Relaxed structures from a DFT study of Co on Sn's site in SnO2 (P42/mnm)

They can include metastable forms and reference structures, such as a clean host or a free molecule. Learned potentials proposed many of the starting structures, and made any amorphous part.

A periodic cell (CoO80Sn39, net moment 1 μB), relaxed in HSE06:
120
Lattice="9.5091 -4.7546 -6.3757 -4.7546 -9.5091 6.3757 -9.5091 4.7546 -6.3757" pbc="T T T"
O 0.871 -0.874 -11.282
O 1.418 -3.274 -9.58
O -1.448 -1.443 -9.557
Sn 0 0.001 -9.619
O -3.261 1.437 -9.576
O -3.833 -5.684 -7.963
O -0.942 -3.845 -7.965
O 3.818 -3.827 -7.977
Sn -2.387 -2.37 -7.97
Sn 2.354 -2.375 -7.973
O -3.841 -0.912 -7.966
O 0.911 -0.917 -7.989
O -5.682 0.944 -7.979
O -3.403 -8.16 -6.376
O -1.498 -6.265 -6.376
O 3.297 -6.206 -6.376
Sn -0.026 -4.773 -6.376
Sn -4.755 -4.75 -6.376
Sn 4.745 -4.74 -6.376
O -3.304 -3.295 -6.376
O 1.433 -3.302 -6.376
O 6.189 -3.281 -6.376
O -1.459 -1.454 -6.376
O -6.22 -1.443 -6.376
Sn -4.768 0.026 -6.376
Sn 0 0 -6.376
O -8.041 1.43 -6.376
O -3.286 1.461 -6.376
O -5.626 -8.634 -4.906
O -0.93 -8.607 -4.788
O 3.845 -8.584 -4.785
Sn -7.099 -7.157 -4.799
Sn -2.421 -7.186 -4.791
Sn 2.377 -7.131 -4.782
Sn 7.176 -7.077 -4.791
O -3.833 -5.684 -4.788
O 0.91 -5.679 -4.784
O 5.685 -5.656 -4.788
O -5.663 -3.823 -4.776
O -0.942 -3.845 -4.787
O 3.818 -3.826 -4.775
Sn -7.132 -2.377 -4.781
Sn -2.387 -2.37 -4.782
Sn 2.355 -2.375 -4.779
O -8.6 -0.931 -4.775
O -3.841 -0.911 -4.786
O 0.911 -0.917 -4.762
O -5.682 0.944 -4.773
Sn -7.164 2.403 -4.799
O -1.493 -10.946 -3.201
Sn 0.001 -9.519 -3.186
Sn 4.776 -9.501 -3.189
O -3.307 -8.065 -3.181
O 1.459 -8.059 -3.191
O 6.224 -8.033 -3.203
O -6.173 -6.234 -3.204
O -1.47 -6.229 -3.204
O 3.296 -6.204 -3.191
Sn -9.508 -4.764 -3.19
Sn -0.022 -4.762 -3.189
Sn -4.733 -4.746 -3.187
Sn 4.754 -4.744 -3.186
O -8.05 -3.304 -3.185
O -3.285 -3.279 -3.172
O 1.418 -3.274 -3.172
O -10.979 -1.475 -3.172
O -6.213 -1.45 -3.185
O -1.447 -1.443 -3.195
Sn -9.531 -0.008 -3.187
Sn -4.756 0.011 -3.19
O -3.262 1.438 -3.175
Sn 0 0 -3.133
Sn 2.41 -11.911 -1.577
O 0.927 -10.452 -1.603
O -5.665 -8.591 -1.614
O -0.913 -8.597 -1.59
O 3.846 -8.578 -1.601
Sn -7.109 -7.133 -1.597
Sn -2.368 -7.138 -1.594
Sn 2.377 -7.131 -1.595
O -8.573 -5.682 -1.601
O -3.812 -5.663 -1.589
O 0.909 -5.685 -1.6
O -10.439 -3.852 -1.588
O -5.664 -3.829 -1.592
O -0.922 -3.824 -1.588
Sn -11.931 -2.431 -1.585
Sn -7.132 -2.377 -1.594
Sn 2.345 -2.351 -1.577
Sn -2.333 -2.322 -1.585
O -8.599 -0.924 -1.591
O -3.824 -0.901 -1.588
O 0.871 -0.875 -1.47
O -1.469 -10.969 0
O 3.287 -10.938 0
Sn 0.014 -9.534 0
O -3.296 -8.054 0
O 1.465 -8.065 0
O -10.943 -6.227 0
O -6.188 -6.206 0
O -1.451 -6.214 0
Sn -9.499 -4.768 0
Sn 0 -4.758 0
Sn -4.728 -4.735 0
O -8.051 -3.302 0
O -3.257 -3.243 0
O -1.351 -1.348 0
Co 0 0 0
O 0.927 -10.452 1.603
O -5.665 -8.591 1.613
O -0.914 -8.596 1.59
Sn -7.109 -7.133 1.597
Sn -2.368 -7.138 1.594
O -8.573 -5.682 1.601
O -3.812 -5.663 1.589
O -0.921 -3.823 1.587
O -1.493 -10.945 3.2
O -3.307 -8.065 3.181
O -6.173 -6.234 3.203
O -5.626 -8.634 4.906

A periodic cell (CoO80Sn39, charge -1, net moment 4 μB), relaxed in HSE06:
120
Lattice="9.5091 -4.7546 -6.3757 -4.7546 -9.5091 6.3757 -9.5091 4.7546 -6.3757" pbc="T T T"
O 0.908 -0.912 -11.184
O 1.444 -3.304 -9.562
O -1.461 -1.452 -9.554
Sn 0 0 -9.611
O -3.298 1.459 -9.559
O -3.83 -5.673 -7.97
O -0.935 -3.836 -7.967
O 3.819 -3.832 -7.968
Sn -2.389 -2.371 -7.972
Sn 2.361 -2.375 -7.971
O -3.848 -0.913 -7.964
O 0.915 -0.919 -7.977
O -5.694 0.938 -7.974
O -3.334 -8.093 -6.376
O -1.465 -6.229 -6.376
O 3.299 -6.208 -6.376
Sn -4.756 -4.757 -6.376
Sn -0.017 -4.763 -6.376
Sn 4.755 -4.744 -6.376
O -3.305 -3.296 -6.376
O 1.44 -3.301 -6.376
O 6.191 -3.281 -6.376
O -1.464 -1.454 -6.376
O -6.22 -1.446 -6.376
Sn -4.775 0.027 -6.376
Sn 0 0 -6.376
O -8.043 1.433 -6.376
O -3.295 1.461 -6.376
O -5.663 -8.597 -4.809
O -0.917 -8.6 -4.779
O 3.837 -8.584 -4.785
Sn -7.093 -7.164 -4.786
Sn -2.407 -7.17 -4.797
Sn 2.377 -7.131 -4.783
Sn 7.162 -7.092 -4.797
O -3.83 -5.673 -4.782
O 0.918 -5.678 -4.785
O 5.672 -5.663 -4.779
O -5.666 -3.82 -4.778
O -0.935 -3.836 -4.784
O 3.818 -3.832 -4.783
Sn -7.132 -2.377 -4.781
Sn -2.389 -2.371 -4.779
Sn 2.361 -2.375 -4.78
O -8.598 -0.933 -4.778
O -3.848 -0.913 -4.787
O 0.915 -0.918 -4.774
O -5.694 0.938 -4.777
Sn -7.17 2.41 -4.786
O -1.456 -10.968 -3.183
Sn 0.009 -9.524 -3.185
Sn 4.767 -9.503 -3.191
O -3.294 -8.056 -3.178
O 1.46 -8.057 -3.189
O 6.215 -8.04 -3.203
O -6.198 -6.204 -3.186
O -1.46 -6.222 -3.203
O 3.295 -6.205 -3.189
Sn -9.5 -4.77 -3.191
Sn -0.013 -4.76 -3.191
Sn -4.742 -4.748 -3.185
Sn 4.746 -4.739 -3.185
O -8.049 -3.303 -3.186
O -3.294 -3.286 -3.173
O 1.444 -3.304 -3.19
O -10.969 -1.468 -3.173
O -6.214 -1.451 -3.186
O -1.46 -1.452 -3.198
Sn -9.522 -0.005 -3.185
Sn -4.763 0.016 -3.191
O -3.298 1.46 -3.192
Sn 0 0.001 -3.14
Sn 2.416 -11.918 -1.589
O 0.94 -10.446 -1.599
O -5.669 -8.59 -1.602
O -0.906 -8.595 -1.589
O 3.844 -8.575 -1.598
Sn -7.116 -7.133 -1.595
Sn -2.365 -7.137 -1.597
Sn 2.377 -7.131 -1.595
O -8.573 -5.676 -1.593
O -3.82 -5.672 -1.591
O 0.911 -5.688 -1.597
O -10.426 -3.845 -1.597
O -5.672 -3.83 -1.591
O -0.924 -3.835 -1.594
Sn -11.916 -2.416 -1.578
Sn -7.132 -2.377 -1.593
Sn -2.347 -2.337 -1.578
Sn 2.339 -2.345 -1.589
O -8.592 -0.924 -1.591
O -3.837 -0.908 -1.597
O 0.908 -0.912 -1.567
O -1.46 -10.969 0
O 3.289 -10.941 0
Sn 0.021 -9.535 0
O -3.29 -8.054 0
O 1.466 -8.062 0
O -10.945 -6.227 0
O -6.195 -6.207 0
O -1.449 -6.212 0
Sn -9.51 -4.765 0
Sn 0.002 -4.751 0
Sn -4.737 -4.745 0
O -8.054 -3.3 0
O -3.29 -3.279 0
O -1.42 -1.415 0
Co 0.001 0.001 0
O 0.94 -10.446 1.599
O -5.669 -8.59 1.601
O -0.906 -8.595 1.589
Sn -7.116 -7.133 1.596
Sn -2.365 -7.137 1.597
O -8.573 -5.676 1.593
O -3.82 -5.672 1.591
O -0.924 -3.835 1.594
O -1.456 -10.967 3.183
O -3.294 -8.056 3.178
O -6.198 -6.204 3.186
O -5.663 -8.597 4.809

A periodic cell (CoO80Sn39, charge +1, net moment 2 μB), relaxed in DD-r2SCAN (24.3% exact exchange):
120
Lattice="9.4416 -4.7208 -6.343 -4.7208 -9.4416 6.343 -9.4416 4.7208 -6.343" pbc="T T T"
O 0.864 -0.864 -11.242
O 1.406 -3.243 -9.536
O -1.429 -1.432 -9.517
Sn 0 0 -9.549
O -3.231 1.416 -9.535
O -3.809 -5.656 -7.919
O -0.933 -3.818 -7.924
O 3.796 -3.797 -7.94
Sn -2.362 -2.358 -7.925
Sn 2.344 -2.358 -7.932
O -3.8 -0.913 -7.929
O 0.908 -0.913 -7.948
O -5.627 0.929 -7.937
O -3.4 -8.118 -6.343
O -1.494 -6.222 -6.343
O 3.275 -6.161 -6.343
Sn -4.722 -4.713 -6.343
Sn -0.018 -4.736 -6.343
Sn 4.706 -4.709 -6.343
O -3.278 -3.277 -6.343
O 1.428 -3.28 -6.343
O 6.146 -3.264 -6.343
O -6.168 -1.437 -6.343
O -1.44 -1.444 -6.343
Sn -4.719 0.008 -6.343
Sn 0 0 -6.343
O -7.985 1.423 -6.343
O -3.264 1.444 -6.343
O -5.586 -8.577 -4.899
O -0.936 -8.54 -4.769
O 3.817 -8.521 -4.759
Sn -7.076 -7.083 -4.776
Sn 2.36 -7.081 -4.756
O -3.808 -5.656 -4.767
O 0.903 -5.642 -4.759
O 5.656 -5.622 -4.769
O -5.63 -3.801 -4.751
O -0.933 -3.818 -4.761
Sn -7.082 -2.361 -4.756
Sn -2.362 -2.358 -4.761
Sn 2.344 -2.358 -4.754
O -8.533 -0.92 -4.751
O -3.8 -0.913 -4.756
Sn -7.086 2.362 -4.776
Sn -2.388 -7.114 -4.75
Sn 7.109 -7.049 -4.75
O 3.796 -3.797 -4.746
O 0.908 -0.913 -4.738
O -5.628 0.929 -4.749
O -1.49 -10.858 -3.192
Sn -0.007 -9.441 -3.173
Sn 4.735 -9.438 -3.17
O -3.292 -8.01 -3.174
O 1.442 -8.001 -3.174
O 6.178 -7.987 -3.177
O -6.128 -6.199 -3.193
O -1.458 -6.176 -3.177
O 3.278 -6.162 -3.174
Sn -9.448 -4.72 -3.17
Sn -4.707 -4.717 -3.173
Sn -0.015 -4.725 -3.17
Sn 4.727 -4.722 -3.173
O -7.999 -3.28 -3.168
O -3.263 -3.266 -3.166
O -10.9 -1.455 -3.166
O -6.164 -1.441 -3.168
O -1.429 -1.432 -3.169
Sn -9.456 -0.004 -3.173
Sn -4.715 -0.001 -3.17
O -3.232 1.416 -3.151
O 1.406 -3.243 -3.15
Sn 0 0 -3.136
Sn 2.365 -11.804 -1.566
O 0.906 -10.371 -1.593
O -5.629 -8.529 -1.605
O -0.922 -8.529 -1.586
O 3.812 -8.522 -1.592
Sn -7.066 -7.083 -1.589
Sn -2.359 -7.084 -1.582
Sn 2.36 -7.081 -1.586
O -8.518 -5.645 -1.597
O -3.788 -5.624 -1.581
O 0.909 -5.64 -1.592
O -10.378 -3.82 -1.573
O -5.624 -3.8 -1.584
O -0.913 -3.786 -1.576
Sn -11.83 -2.393 -1.593
Sn -7.082 -2.361 -1.586
Sn 2.355 -2.359 -1.566
Sn -2.333 -2.328 -1.593
O -8.539 -0.921 -1.584
O -3.785 -0.902 -1.573
O 0.865 -0.865 -1.444
O -1.458 -10.886 0
O 3.264 -10.865 0
Sn -0.002 -9.45 0
O -3.282 -7.998 0
O 1.446 -8.005 0
O -10.867 -6.178 0
O -6.149 -6.162 0
O -1.443 -6.165 0
Sn -9.428 -4.733 0
Sn -4.704 -4.706 0
Sn 0.001 -4.729 0
O -7.996 -3.281 0
O -3.227 -3.22 0
O -1.322 -1.324 0
Co 0 0 0
O 0.906 -10.371 1.594
O -5.629 -8.529 1.605
O -0.922 -8.529 1.587
Sn -7.065 -7.083 1.59
Sn -2.359 -7.084 1.582
O -8.518 -5.645 1.597
O -3.788 -5.624 1.582
O -0.913 -3.786 1.576
O -1.49 -10.858 3.192
O -3.292 -8.01 3.174
O -6.128 -6.199 3.193
O -5.586 -8.578 4.899

A periodic cell (CoO80Sn39, net moment 1 μB), relaxed in DD-r2SCAN (24.3% exact exchange):
120
Lattice="9.4416 -4.7208 -6.343 -4.7208 -9.4416 6.343 -9.4416 4.7208 -6.343" pbc="T T T"
O 0.868 -0.871 -11.223
Sn 0 0 -9.568
O 1.407 -3.253 -9.531
O -1.436 -1.431 -9.508
O -3.24 1.425 -9.527
O -3.803 -5.645 -7.922
O -0.936 -3.815 -7.924
O 3.789 -3.798 -7.936
Sn -2.369 -2.353 -7.929
Sn 2.338 -2.359 -7.932
O -3.811 -0.907 -7.925
O 0.906 -0.913 -7.948
O -5.643 0.939 -7.938
O -3.376 -8.099 -6.343
O -1.482 -6.216 -6.343
O 3.275 -6.161 -6.343
Sn -4.721 -4.716 -6.343
Sn -0.026 -4.739 -6.343
Sn 4.71 -4.707 -6.343
O -3.281 -3.273 -6.343
O 1.421 -3.281 -6.343
O 6.143 -3.26 -6.343
O -6.174 -1.431 -6.343
O -1.446 -1.441 -6.343
Sn -4.734 0.025 -6.343
Sn 0 0 -6.343
O -7.986 1.418 -6.343
O -3.264 1.448 -6.343
O -5.589 -8.571 -4.88
O -0.925 -8.543 -4.763
O 3.814 -8.522 -4.759
Sn -7.05 -7.105 -4.774
Sn -2.403 -7.133 -4.767
Sn 2.36 -7.081 -4.756
Sn 7.124 -7.029 -4.767
O -3.803 -5.645 -4.763
O 0.906 -5.64 -4.759
O 5.645 -5.619 -4.763
O -5.625 -3.794 -4.751
O -0.936 -3.815 -4.762
Sn -7.081 -2.36 -4.756
Sn -2.369 -2.353 -4.757
Sn 2.338 -2.359 -4.753
O -8.537 -0.926 -4.751
O -3.811 -0.907 -4.761
Sn -7.113 2.385 -4.774
O 3.789 -3.797 -4.75
O 0.906 -0.913 -4.737
O -5.643 0.939 -4.748
O -1.481 -10.866 -3.184
Sn 0.001 -9.451 -3.17
Sn 4.742 -9.434 -3.172
O -3.285 -8.01 -3.165
O 1.446 -8.003 -3.174
O 6.178 -7.979 -3.187
O -6.128 -6.188 -3.188
O -1.457 -6.183 -3.187
O 3.275 -6.159 -3.174
Sn -9.441 -4.73 -3.173
Sn -4.7 -4.713 -3.171
Sn -0.021 -4.728 -3.172
Sn 4.72 -4.711 -3.17
O -7.996 -3.283 -3.169
O -3.264 -3.258 -3.156
O 1.407 -3.253 -3.155
O -10.899 -1.462 -3.156
O -6.167 -1.438 -3.169
O -1.436 -1.431 -3.177
Sn -9.463 -0.008 -3.171
Sn -4.722 0.01 -3.173
O -3.24 1.425 -3.158
Sn 0 0 -3.118
Sn 2.391 -11.826 -1.568
O 0.922 -10.38 -1.594
O -5.627 -8.529 -1.605
O -0.91 -8.534 -1.582
O 3.816 -8.515 -1.592
Sn -7.059 -7.082 -1.589
Sn -2.352 -7.088 -1.586
Sn 2.36 -7.081 -1.586
O -8.511 -5.644 -1.593
O -3.785 -5.627 -1.581
O 0.904 -5.647 -1.592
O -10.366 -3.822 -1.58
O -5.627 -3.801 -1.584
O -0.918 -3.796 -1.579
Sn -11.845 -2.413 -1.576
Sn -7.081 -2.36 -1.586
Sn -2.318 -2.308 -1.576
Sn 2.329 -2.336 -1.568
O -8.535 -0.919 -1.583
O -3.796 -0.898 -1.58
O 0.868 -0.871 -1.462
O -1.457 -10.889 0
O 3.265 -10.859 0
Sn 0.013 -9.466 0
O -3.275 -8 0
O 1.452 -8.01 0
O -10.864 -6.181 0
O -6.142 -6.16 0
O -1.44 -6.168 0
Sn -9.431 -4.734 0
Sn -4.695 -4.702 0
Sn 0 -4.725 0
O -7.996 -3.28 0
O -3.239 -3.225 0
O -1.345 -1.342 0
Co 0 0 0
O 0.922 -10.38 1.595
O -5.627 -8.529 1.606
O -0.91 -8.534 1.582
Sn -7.059 -7.082 1.59
Sn -2.352 -7.088 1.586
O -8.51 -5.644 1.593
O -3.785 -5.627 1.581
O -0.918 -3.796 1.58
O -1.481 -10.866 3.184
O -3.285 -8.01 3.166
O -6.128 -6.188 3.188
O -5.589 -8.571 4.881

A periodic cell (CoO80Sn39, charge -1, net moment 4 μB), relaxed in DD-r2SCAN (24.3% exact exchange):
120
Lattice="9.4416 -4.7208 -6.343 -4.7208 -9.4416 6.343 -9.4416 4.7208 -6.343" pbc="T T T"
O 0.905 -0.908 -11.124
Sn 0 0.001 -9.562
O 1.432 -3.284 -9.512
O -1.448 -1.44 -9.503
O -3.278 1.449 -9.509
O -3.802 -5.635 -7.929
O -0.931 -3.807 -7.926
O 3.789 -3.804 -7.927
Sn -2.372 -2.354 -7.931
Sn 2.344 -2.359 -7.93
O -3.819 -0.909 -7.923
O 0.91 -0.914 -7.936
O -5.656 0.933 -7.933
O -3.316 -8.04 -6.343
O -1.455 -6.185 -6.343
O 3.277 -6.162 -6.343
Sn -4.723 -4.723 -6.343
Sn -0.019 -4.73 -6.343
Sn 4.721 -4.71 -6.343
O -3.284 -3.275 -6.343
O 1.427 -3.28 -6.343
O 6.144 -3.259 -6.343
O -6.175 -1.433 -6.343
O -1.452 -1.442 -6.343
Sn -4.741 0.027 -6.343
Sn 0 0.001 -6.343
O -7.988 1.42 -6.343
O -3.274 1.45 -6.343
O -5.626 -8.532 -4.781
O -0.914 -8.537 -4.754
O 3.808 -8.521 -4.76
Sn -7.045 -7.111 -4.762
Sn -2.392 -7.121 -4.772
Sn 2.36 -7.081 -4.758
Sn 7.112 -7.04 -4.772
O -3.802 -5.635 -4.757
O 0.912 -5.641 -4.76
O 5.634 -5.624 -4.754
O -5.627 -3.791 -4.753
O -0.931 -3.807 -4.76
O 3.789 -3.804 -4.758
Sn -7.082 -2.36 -4.756
Sn -2.372 -2.354 -4.755
Sn 2.344 -2.359 -4.756
O -8.536 -0.929 -4.753
O -3.819 -0.909 -4.762
O -5.656 0.933 -4.752
Sn -7.118 2.391 -4.762
O 0.91 -0.914 -4.75
O -1.443 -10.889 -3.166
Sn 0.008 -9.456 -3.168
Sn 4.733 -9.435 -3.174
O -3.273 -8 -3.16
O 1.447 -8.002 -3.173
O 6.169 -7.985 -3.187
O -6.154 -6.156 -3.169
O -1.449 -6.177 -3.187
O 3.273 -6.159 -3.173
Sn -9.434 -4.735 -3.174
Sn -4.708 -4.714 -3.168
Sn -0.013 -4.726 -3.174
Sn 4.712 -4.705 -3.168
O -7.994 -3.281 -3.17
O -3.273 -3.264 -3.156
O 1.432 -3.284 -3.174
O -10.89 -1.456 -3.156
O -6.169 -1.438 -3.17
O -1.448 -1.44 -3.182
Sn -9.455 -0.006 -3.168
Sn -4.729 0.016 -3.174
O -3.278 1.449 -3.176
Sn 0 0.001 -3.124
Sn 2.396 -11.832 -1.581
O 0.935 -10.373 -1.59
O -5.631 -8.526 -1.593
O -0.902 -8.532 -1.58
O 3.815 -8.512 -1.589
Sn -7.066 -7.082 -1.587
Sn -2.349 -7.087 -1.588
Sn 2.36 -7.081 -1.586
O -8.511 -5.637 -1.584
O -3.791 -5.633 -1.583
O 0.905 -5.65 -1.589
O -10.355 -3.816 -1.589
O -5.633 -3.8 -1.582
O -0.92 -3.806 -1.586
Sn -11.834 -2.4 -1.571
Sn -7.082 -2.36 -1.585
Sn -2.329 -2.319 -1.571
Sn 2.324 -2.33 -1.581
O -8.53 -0.92 -1.582
O -3.808 -0.904 -1.589
O 0.905 -0.908 -1.562
O -1.447 -10.89 0
O 3.266 -10.86 0
Sn 0.02 -9.467 0
O -3.269 -7.999 0
O 1.453 -8.007 0
O -10.866 -6.181 0
O -6.149 -6.16 0
O -1.438 -6.166 0
Sn -9.443 -4.73 0
Sn -4.703 -4.71 0
Sn 0.001 -4.718 0
O -7.999 -3.279 0
O -3.267 -3.256 0
O -1.406 -1.401 0
Co 0 0.001 0
O 0.935 -10.373 1.591
O -5.631 -8.526 1.593
O -0.902 -8.532 1.58
Sn -7.066 -7.082 1.587
Sn -2.349 -7.087 1.588
O -8.511 -5.637 1.585
O -3.791 -5.633 1.583
O -0.92 -3.806 1.586
O -1.444 -10.889 3.167
O -3.273 -8 3.161
O -6.154 -6.156 3.169
O -5.626 -8.532 4.781

A periodic cell (CoO80Sn39, charge +1, net moment 2 μB), relaxed in r2SCAN:
120
Lattice="9.5192 -4.7596 -6.4013 -4.7596 -9.5192 6.4013 -9.5192 4.7596 -6.4013" pbc="T T T"
O 0.866 -0.867 -11.366
O 1.415 -3.265 -9.626
O -1.441 -1.442 -9.61
Sn 0 0 -9.642
O -3.253 1.425 -9.624
O -3.839 -5.697 -7.992
O -0.939 -3.847 -7.999
O 3.826 -3.827 -8.014
Sn -2.381 -2.376 -7.999
Sn 2.362 -2.376 -8.006
O -3.831 -0.919 -8.003
O 0.913 -0.919 -8.023
O -5.672 0.938 -8.01
O -3.409 -8.166 -6.401
O -1.498 -6.265 -6.401
O 3.3 -6.213 -6.401
Sn -0.016 -4.771 -6.401
Sn -4.759 -4.749 -6.401
Sn 4.742 -4.747 -6.401
O -3.304 -3.3 -6.401
O 1.44 -3.303 -6.401
O 6.196 -3.289 -6.401
O -1.453 -1.456 -6.401
O -6.219 -1.449 -6.401
Sn -4.758 0.008 -6.401
Sn 0 0 -6.401
O -8.051 1.433 -6.401
O -3.288 1.455 -6.401
O -5.627 -8.652 -4.964
O -0.939 -8.612 -4.814
O 3.846 -8.595 -4.801
Sn -2.408 -7.173 -4.802
Sn -7.133 -7.141 -4.821
Sn 2.38 -7.14 -4.8
Sn 7.167 -7.106 -4.802
O -3.839 -5.697 -4.81
O 0.913 -5.684 -4.801
O 5.698 -5.667 -4.814
O -5.675 -3.832 -4.795
O -0.939 -3.847 -4.804
O 3.827 -3.827 -4.789
Sn -7.14 -2.38 -4.8
Sn -2.381 -2.376 -4.803
Sn 2.362 -2.376 -4.796
O -8.604 -0.928 -4.795
O -3.831 -0.919 -4.799
O 0.913 -0.919 -4.779
O -5.672 0.937 -4.793
Sn -7.146 2.381 -4.821
O -1.507 -10.945 -3.223
Sn -0.006 -9.519 -3.202
Sn 4.776 -9.514 -3.199
O -3.319 -8.077 -3.209
O 1.455 -8.066 -3.203
O 6.231 -8.049 -3.209
O -6.175 -6.254 -3.224
O -1.472 -6.23 -3.209
O 3.303 -6.213 -3.203
Sn -9.525 -4.759 -3.199
Sn -4.743 -4.754 -3.202
Sn -0.017 -4.765 -3.199
Sn 4.765 -4.761 -3.202
O -8.064 -3.307 -3.198
O -3.288 -3.289 -3.192
O 1.415 -3.266 -3.177
O -10.991 -1.471 -3.192
O -6.216 -1.453 -3.198
O -1.441 -1.442 -3.192
Sn -9.536 -0.006 -3.202
Sn -4.754 -0.001 -3.199
Sn 0 0 -3.16
O -3.254 1.425 -3.178
Sn 2.386 -11.901 -1.58
O 0.912 -10.457 -1.608
O -5.674 -8.601 -1.621
O -0.929 -8.601 -1.602
O 3.844 -8.592 -1.606
Sn -7.122 -7.144 -1.605
Sn -2.379 -7.144 -1.598
Sn 2.379 -7.14 -1.601
O -8.587 -5.693 -1.612
O -3.822 -5.673 -1.597
O 0.915 -5.687 -1.606
O -10.458 -3.853 -1.587
O -5.673 -3.836 -1.6
O -0.921 -3.823 -1.59
Sn -11.927 -2.414 -1.599
Sn -7.14 -2.38 -1.601
Sn 2.373 -2.378 -1.58
Sn -2.352 -2.346 -1.599
O -8.607 -0.924 -1.6
O -3.822 -0.907 -1.587
O 0.866 -0.868 -1.437
O -1.472 -10.974 0
O 3.29 -10.952 0
Sn -0.003 -9.528 0
O -3.307 -8.064 0
O 1.459 -8.071 0
O -10.956 -6.23 0
O -6.2 -6.216 0
O -1.457 -6.22 0
Sn -9.502 -4.773 0
Sn -0.001 -4.77 0
Sn -4.745 -4.748 0
O -8.06 -3.307 0
O -3.262 -3.254 0
O -1.351 -1.353 0
Co 0 0 0
O 0.912 -10.457 1.609
O -5.674 -8.601 1.622
O -0.929 -8.601 1.602
Sn -7.122 -7.144 1.605
Sn -2.379 -7.144 1.599
O -8.587 -5.693 1.613
O -3.821 -5.673 1.598
O -0.921 -3.823 1.591
O -1.507 -10.944 3.223
O -3.319 -8.077 3.209
O -6.175 -6.254 3.225
O -5.626 -8.652 4.965

A periodic cell (CoO80Sn39, net moment 1 μB), relaxed in r2SCAN:
120
Lattice="9.5192 -4.7596 -6.4013 -4.7596 -9.5192 6.4013 -9.5192 4.7596 -6.4013" pbc="T T T"
O 0.875 -0.878 -11.323
Sn 0 0 -9.657
O 1.418 -3.279 -9.617
O -1.449 -1.445 -9.594
O -3.266 1.437 -9.613
O -3.836 -5.692 -7.994
O -0.945 -3.848 -7.996
O 3.821 -3.83 -8.009
Sn -2.39 -2.373 -8.001
Sn 2.357 -2.378 -8.005
O -3.845 -0.914 -7.997
O 0.912 -0.919 -8.02
O -5.689 0.947 -8.011
O -3.406 -8.168 -6.401
O -1.496 -6.27 -6.401
O 3.301 -6.212 -6.401
Sn -4.761 -4.755 -6.401
Sn -0.026 -4.778 -6.401
Sn 4.748 -4.745 -6.401
O -3.309 -3.299 -6.401
O 1.434 -3.307 -6.401
O 6.193 -3.285 -6.401
O -1.46 -1.455 -6.401
O -6.226 -1.443 -6.401
Sn -4.774 0.027 -6.401
Sn 0 0 -6.401
O -8.049 1.429 -6.401
O -3.291 1.461 -6.401
O -5.635 -8.64 -4.922
O -0.931 -8.615 -4.807
O 3.847 -8.593 -4.803
Sn -7.107 -7.165 -4.818
Sn -2.423 -7.192 -4.809
Sn 2.38 -7.139 -4.8
Sn 7.182 -7.086 -4.809
O -3.836 -5.691 -4.808
O 0.912 -5.686 -4.803
O 5.691 -5.663 -4.807
O -5.67 -3.826 -4.794
O -0.945 -3.848 -4.806
O 3.821 -3.83 -4.793
Sn -7.14 -2.38 -4.8
Sn -2.39 -2.373 -4.801
Sn 2.357 -2.378 -4.798
O -8.609 -0.933 -4.794
O -3.845 -0.914 -4.805
O 0.912 -0.919 -4.782
O -5.69 0.947 -4.791
Sn -7.172 2.406 -4.818
O -1.493 -10.956 -3.212
Sn 0.001 -9.529 -3.199
Sn 4.781 -9.511 -3.201
O -3.31 -8.074 -3.192
O 1.459 -8.069 -3.203
O 6.229 -8.044 -3.216
O -6.178 -6.24 -3.216
O -1.47 -6.235 -3.216
O 3.3 -6.21 -3.203
Sn -9.518 -4.769 -3.202
Sn -4.738 -4.752 -3.2
Sn -0.021 -4.767 -3.201
Sn 4.758 -4.749 -3.199
O -8.06 -3.309 -3.198
O -3.29 -3.284 -3.185
O 1.418 -3.279 -3.185
O -10.989 -1.475 -3.185
O -6.219 -1.45 -3.198
O -1.449 -1.445 -3.209
Sn -9.541 -0.007 -3.199
Sn -4.761 0.01 -3.202
O -3.266 1.437 -3.189
Sn 0 0 -3.146
Sn 2.412 -11.925 -1.583
O 0.93 -10.466 -1.609
O -5.672 -8.6 -1.619
O -0.915 -8.605 -1.596
O 3.849 -8.585 -1.607
Sn -7.116 -7.141 -1.603
Sn -2.37 -7.146 -1.6
Sn 2.38 -7.139 -1.601
O -8.581 -5.689 -1.608
O -3.815 -5.671 -1.595
O 0.91 -5.693 -1.607
O -10.451 -3.855 -1.594
O -5.672 -3.833 -1.598
O -0.924 -3.827 -1.593
Sn -11.942 -2.433 -1.592
Sn -7.14 -2.38 -1.601
Sn 2.347 -2.354 -1.583
Sn -2.337 -2.326 -1.592
O -8.607 -0.926 -1.598
O -3.828 -0.904 -1.594
O 0.875 -0.878 -1.479
O -1.469 -10.98 0
O 3.29 -10.947 0
Sn 0.014 -9.545 0
O -3.3 -8.064 0
O 1.466 -8.075 0
O -10.953 -6.234 0
O -6.193 -6.211 0
O -1.451 -6.219 0
Sn -9.508 -4.774 0
Sn 0.001 -4.764 0
Sn -4.734 -4.741 0
O -8.061 -3.306 0
O -3.264 -3.249 0
O -1.354 -1.351 0
Co 0 0 0
O 0.929 -10.466 1.61
O -5.672 -8.6 1.619
O -0.915 -8.605 1.596
Sn -7.116 -7.141 1.604
Sn -2.37 -7.146 1.6
O -8.581 -5.689 1.608
O -3.815 -5.671 1.596
O -0.924 -3.827 1.594
O -1.494 -10.955 3.213
O -3.31 -8.074 3.193
O -6.178 -6.24 3.216
O -5.635 -8.64 4.922
